Computed values

Calculations on SrMo2Si2C (P4/mmm) with GGA-PBEsol yield a mean density of states in a window of roughly ±0.2 eV centred on EF of 0.474 states/eV per atom, a Voigt–Reuss–Hill shear modulus of 104.2 GPa, a Young's modulus (Voigt–Reuss–Hill average) of 255.5 GPa, an elastic stiffness coefficient c11 of 387.1 GPa, an elastic stiffness coefficient c12 of 76.16 GPa and an elastic stiffness coefficient c13 of 69.82 GPa.
Calculations on RhSn₂ (I4/mcm) with optB88-vdW yield a mean density of states in a window of roughly ±0.2 eV centred on EF of 0.397 states/eV per atom.
Calculations on HfZrSe3Te (P3m1) with r2SCAN+D3(BJ) yield a mean density of states in a window of roughly ±0.2 eV centred on EF of 0.135 states/eV per atom.
Calculations on SrLuZn₂Ga₂ (P-3m1) with r²SCAN yield a mean density of states in a window of roughly ±0.2 eV centred on EF of 0.368 states/eV per atom, a direction-averaged Drude plasma frequency of 4.164 eV, a bare in-plane plasma frequency ωp,ab of 4.484 eV, a c-axis Drude plasma frequency of 3.435 eV, an orientationally averaged ρλ figure of merit of 18.72 10⁻¹⁶ Ω m² and an in-plane ρλ product of 16.44 10⁻¹⁶ Ω m².
With r2SCAN+SOC, we obtain for BaPt₄Al (F-43m) a mean density of states in a window of roughly ±0.2 eV centred on EF of 0.358 states/eV per atom.
With r2SCAN+SOC, we obtain for Y₂IrSi (Amm2) (-2% uniaxial strain parallel to [001]) a mean density of states in a window of roughly ±0.2 eV centred on EF of 0.646 states/eV per atom, a ⟨vF⟩ of 3.223 10⁵ m/s, an elastic strain energy of 1.722 meV per atom and a uniaxial tensile stress (negative in compression) of -1.331 GPa.
Calculations on LaCo₂B₂ (Fddd) with HSE yield a mean density of states in a window of roughly ±0.2 eV centred on EF of 0.334 states/eV per atom.
Calculations on La4P3Se (I4/mmm) (on the lattice of Y4P3Se) with GGA-PBEsol yield a mean density of states in a window of roughly ±0.2 eV centred on EF of 0.256 states/eV per atom.
With OFR2, we obtain for HfTiMnCo (P4mm) a mean density of states in a window of roughly ±0.2 eV centred on EF of 0.494 states/eV per atom and a ⟨vF⟩ of 2.979 10⁵ m/s.
With optB88-vdW, we obtain for WRh (Pmma) ((010) plane strained biaxially by +2.4%, remaining dimensions unchanged) a mean density of states in a window of roughly ±0.2 eV centred on EF of 0.787 states/eV per atom and a ⟨vF⟩ of 4.998 10⁵ m/s.
Calculations on In4BP4Sb (R3m) (at 3 GPa) with GGA-PBEsol (remark: doubtful) yield a mean density of states in a window of roughly ±0.2 eV centred on EF of 0.145 states/eV per atom.
With rMS-RPBEl, we obtain for Ag₄SnSb (P4/mmm) (remark: doubtful) a mean density of states in a window of roughly ±0.2 eV centred on EF of 0.314 states/eV per atom.
Calculations on Au2In (Fd-3m) with N12-SX yield a mean density of states in a window of roughly ±0.2 eV centred on EF of 0.379 states/eV per atom.
With r2SCAN+SOC, we obtain for Ti₃GaAl₂ (Cmmm) a mean density of states in a window of roughly ±0.2 eV centred on EF of 0.729 states/eV per atom.
Calculations on VIr₂Zn (P4/mmm) (under 2 GPa pressure) with AM05 yield a mean density of states in a window of roughly ±0.2 eV centred on EF of 0.743 states/eV per atom and a ⟨vF⟩ of 5.091 10⁵ m/s.
Calculations on Sn₃Pb₃Si₂ (P3m1) with optB88-vdW yield a mean density of states in a window of roughly ±0.2 eV centred on EF of 0.252 states/eV per atom.